Calculated properties

compound  case  functional  shortest C-H distance [Å]  shortest C-Br distance [Å]
gaseous CH2Br2⁻  doublet, in loosely held pieces, anion of: dibromomethane  ωB97X-D3(BJ)  1.089  1.862